First-principles data

1. tetragonal Zr-Ga-Al compound ZrGa2Al (space group I-4m2), (112) surface plane: r2SCAN meta-GGA work function φ 3.8 eV
2. tetragonal UScSi (uranium scandium silicide) (space group P4/nmm), (001) surface plane: r2SCAN meta-GGA work function φ 3.2 eV
3. tetragonal Ba-Pt-Al compound BaPt3Al4 (space group P4/mmm), (102) surface plane: r2SCAN meta-GGA work function φ 3.5 eV
4. Zr5Ir3Si (space group P63/mcm), (11-22) surface: r2SCAN meta-GGA work function φ 3.9 eV
5. LaThTc3Os (space group P-3m1), (0001) surface: DFT (PBE) work function φ 2.4 eV
6. fluorite-type PtAl2 (space group Fm-3m), (111) surface: r2SCAN meta-GGA work function φ 4.2 eV
7. cubic La-Sc-Ag compound LaScAg2 (space group Fm-3m), (110) surface plane: DFT (PBE) work function φ 3.0 eV
8. cubic La-Pd compound LaPd (space group Fm-3m), (100) surface plane: DFT (PBE) work function φ 3.2 eV
9. NiAsSe (space group P213), (210) surface, no spin: r2SCAN meta-GGA work function φ 5.0 eV
10. PaC (space group Fm-3m), (100) surface: r²SCAN+rVV10 work function φ 2.1 eV
11. PtTl2 (space group Fm-3m), (331) surface: r²SCAN+rVV10 work function φ 4.1 eV
12. orthorhombic Th-Pd compound ThPd (space group Pnma), (001) surface plane: r²SCAN+rVV10 work function φ 3.2 eV